{"formula": "weberite Na2NiCrF7", "xc": "HSE06", "remark": "not the ground state", "computed largest gap near E_F [eV]": 5.522, "computed occupied-unoccupied gap [eV]": 5.522, "max. atomic spin moment m_s [Bohr magnetons]": 2.592}
{"formula": "In2Al2N3P", "sg": "Pm, no. 6", "case": "neutral aluminum monovacancy (VAl) (next to 3 N and 1 P), 32-atom simulation cell", "xc": "r2SCAN", "average outward displacement of the defect's nearest neighbors [angstrom]": 0.216, "displacement d_max of the most displaced host atom [angstrom]": 0.742}
{"formula": "Zr4CoPd", "sg": "P4/mcc", "case": "(101) surface, 6.2 Å film", "xc": "PBEsol", "vacuum work function [eV]": 3.73}
{"formula": "Mg2ZnO3", "sg": "Cmc21", "case": "(100) surface, 9.8 Å film", "xc": "HSEsol", "EA [eV]": 2.46}
{"formula": "UPb2TeO8", "sg": "P2_1/c, no. 14", "xc": "mTASK", "computed largest gap near E_F [eV]": 2.548, "computed occupied-unoccupied gap [eV]": 2.548}
{"formula": "La2IrRhB2N2(001) slab", "sg": "P-4m2, no. 115", "case": "22.5 Å thick", "xc": "PBEsol", "electronic DOS in a window of about ±0.2 eV centered on the Fermi energy [states/eV per atom]": 0.256}
{"formula": "Ti3Co2Cu(110) slab", "sg": "P4/mmm, no. 123", "case": "4.2 Å thick", "xc": "SOGGA", "electronic DOS in a window of about ±0.2 eV centered on the Fermi energy [states/eV per atom]": 1.053, "max. atomic spin moment m_s [Bohr magnetons]": 0.000}
{"formula": "Fe4Zn3", "case": "(001) film, about 10 Å thick ({100} on the underlying cubic axes), with Hg for the outermost Zn", "xc": "PBEsol", "electronic DOS in a window of about ±0.2 eV centered on the Fermi energy [states/eV per atom]": 0.924, "spin polarisation in the vicinity of the Fermi level [%]": -27.80, "max. atomic spin moment m_s [Bohr magnetons]": 2.359}
{"formula": "Tl2CuAsO4", "sg": "P21", "xc": "PBEsol", "lattice parameter a [angstrom]": 6.195, "cell parameter along the b axis [angstrom]": 5.239, "c [angstrom]": 8.539}
{"formula": "AgH3NBr", "sg": "P2_1/m, no. 11", "xc": "optB88-vdW", "computed largest gap near E_F [eV]": 2.303, "computed occupied-unoccupied gap [eV]": 2.303}
{"formula": "perovskite scandium chromite", "xc": "r2SCAN+rVV10", "remark": "not the ground state", "magnetic moment per atom [Bohr magnetons per atom]": 0.60}
{"formula": "In6GaBi2", "case": "film with its surfaces parallel to the (001) planes, ~8 Å thick, indexed on the ordered crystal's axes", "xc": "N12-SX", "computed bandgap [eV]": 0.00}
{"formula": "LaAgOSe", "sg": "P4/nmm, no. 129", "case": "neutral helium at an interstitial site (He_i), supercell size: 32 atoms, reference: pure elements", "xc": "PBEsol", "formation energy [eV]": 1.11}
{"formula": "Cu4Al2InGaO8", "sg": "C2/m, no. 12", "xc": "PBEsol", "bulk modulus B_0 [GPa]": 164}
{"formula": "CdZn7SeTe7", "sg": "P1, no. 1", "case": "neutral tellurium antisite on the zinc site (TeZn) (site 6 of 7), supercell size: 32 atoms, reference: pure elements", "xc": "r2SCAN", "formation energy [eV]": 2.99}
{"formula": "Mg4YAu5", "sg": "P4/mmm", "case": "Al substituting for Mg (next to 8 Au and 6 Mg), 1 in 16", "xc": "SOGGA", "electronic DOS in a window of about ±0.4 eV centered on the Fermi energy [states/eV per atom]": 0.385}
{"formula": "BaMg2P2O8(10-11) slab", "sg": "P-3, no. 147", "case": "8.0 Å thick", "xc": "HSE06", "avg. NN distance r_NN [angstrom]": 1.680, "distance between the top and bottom atomic planes of the slab [angstrom]": 6.499, "minimum atomic pair distance r_min [angstrom]": 1.515}
{"formula": "LaNiSb", "sg": "P6_3/mmc, no. 194", "case": "lead-on-antimony substitution (PbSb), 1 in every 8 substituted", "xc": "PBEsol", "substitution energy [eV]": 1.52}
{"formula": "AgInSe2", "sg": "Pna21", "xc": "HSE06", "lattice parameter a [angstrom]": 7.391, "cell parameter along the b axis [angstrom]": 8.686, "c [angstrom]": 7.054, "mass per unit volume [g/cc]": 5.583, "avg. NN distance r_NN [angstrom]": 2.614, "average distance between Se and its 4 nearest neighbours [angstrom]": 2.640, "observed": "AgInSe2 (chalcopyrite, I-42d): density 5.81 g/cm³ (X-ray)"}
{"formula": "Be2Sn2PAs3", "sg": "C2, no. 5", "case": "lead-on-tin substitution (PbSn), 6.25% Pb substitution", "xc": "HLE17", "computed largest gap near E_F [eV]": 1.022, "computed occupied-unoccupied gap [eV]": 1.022}
{"formula": "SrPt3P", "sg": "C2/m, no. 12", "xc": "r2SCAN", "lattice parameter a [angstrom]": 8.256, "cell parameter along the b axis [angstrom]": 8.253, "c [angstrom]": 5.413}
{"formula": "SnB4O7", "sg": "Pmn21", "case": "Zn substituting for B (site 1 of 2), 1 in 16", "xc": "r2SCAN", "lattice parameter a [angstrom]": 11.00, "cell parameter along the b axis [angstrom]": 4.538, "c [angstrom]": 4.255, "doped-site bond distance d_avg, averaged over the 4 nearest neighbours [angstrom]": 1.875, "ΔV_atom/V_atom [%]": 3.282}
{"formula": "Ni2Cu7(10-10) slab", "sg": "P-31m, no. 162", "case": "3.7 Å thick", "xc": "r2SCAN+rVV10", "electronic DOS in a window of about ±0.2 eV centered on the Fermi energy [states/eV per atom]": 0.413, "spin polarisation in the vicinity of the Fermi level [%]": -16.02, "max. atomic spin moment m_s [Bohr magnetons]": 0.626}
{"formula": "Pd4BiAs3(010) slab", "sg": "Imm2, no. 44", "case": "12.0 Å thick", "xc": "TM", "vacuum work function [eV]": 5.01}